Calculated properties

Formula & Space group & Theory & Remark & Result \\
\hline
LaSr$_2$Ca$_3$ & P4/mmm & PET-MAD-S 1.6 (machine-learned potential) & without LO-TO splitting & highest Γ-point phonon frequency 147 cm⁻¹ \\
Ga$_2$B$_4$As$_3$Sb$_3$ & P3m1 & LDA & - & formation enthalpy 0.16 eV/atom \\
Li$_7$O$_2$Cl$_3$ & I4/mmm & GGA-PBEsol & - & conduction-band effective mass 0.55 m0 \\
Cd$_2$SrBr$_6$ & P$\bar{6}$2m & AM05 & - & conduction-band effective mass 0.18 m0 \\